| Crystal | System | Theory | ⁶⁹Ga nuclear quadrupole coupling eQV_zz/h [MHz] | Voronoi spin population of the atom [electrons] |
|---|---|---|---|---|
| GaN | substitutional Zn on the Ga site (ZnGa), charge 0, spin 1/2, about Cs symmetry, nucleus: Ga with 4 N at 1.93 to 1.95 Å, 1.95 Å from the atom with the most spin | DD-PBE0 on HSE06 geometries | 6.98 | -0.003 |